Simulation summary

Crystal; Space group; Case; Theory; Remark; Highest zone-center phonon frequency [cm-1]
CS14; R-3m; at 3 GPa; HSE06+D3(BJ); without LO-TO splitting; 1562
AgCu5; P-62m; -; BLYP; without LO-TO splitting; 220
ordered ScAs0.75P0.25; Pm-3m; -; PET-OMat-S (machine-learned potential); without LO-TO splitting; 251
Zr3Ta5N8; Amm2; -; PBEsol; without LO-TO splitting; 671
V7Fe; I4/mmm; -; MACE-MPA-0 (machine-learned potential); without LO-TO splitting; 289
aluminum monoselenide (AlSe); -; isolated sheet, under an in-plane biaxial strain of +1%; MACE-MPA-0 (machine-learned potential); without LO-TO splitting; 417
Pb2Mg3SnS6; P3m1; -; PET-OMat-S (machine-learned potential); without LO-TO splitting; 327
CrCu7; Fm-3m; -; MACE-MPA-0 (machine-learned potential); without LO-TO splitting; 257
Ni2Cu2Sn3; Amm2; -; PET-OMat-S (machine-learned potential); without LO-TO splitting; 215
BaSbAs2; C2/m; -; PET-MAD-S 1.6 (machine-learned potential); without LO-TO splitting; 231
Rb2LaReN4; I-4; -; SevenNet-l3i5 (machine-learned potential); "doubtful: it relaxed to a cell whose proportions differ from the given one's by over 8%; without LO-TO splitting"; 912
BaZnPbGa2; Imm2; -; PBEsol; without LO-TO splitting; 197